* Ta3MoS5Se3 (Cm): PBE+D3(BJ) enthalpy of formation -0.97 eV atom⁻¹
* ordered InP0.25As0.5Sb0.25 (P3m1, trigonal): revPBE+D3(BJ) (remark: doubtful: it includes the strain energy of another functional's geometry) enthalpy of formation -0.04 eV atom⁻¹
* IrCu (R-3m): SevenNet-l3i5 (machine-learned potential) enthalpy of formation 0.13 eV atom⁻¹
* ordered Hf0.5Zr0.5N (P4/nmm, tetragonal): LDA (remark: doubtful: it includes the strain energy of another functional's geometry) enthalpy of formation -2.42 eV atom⁻¹